First-principles data

Compound  Space group  System  Theory  Unpaired electrons (charge +3)  Unpaired electrons (charge +2)  Unpaired electrons (charge +1)  Unpaired electrons (charge 0)  Unpaired electrons (charge -1)
BaBiSbO6  P-31c, no. 163  N-for-O substitution  r²SCAN with HSE06 band edges  0.00  1  2  1  0.00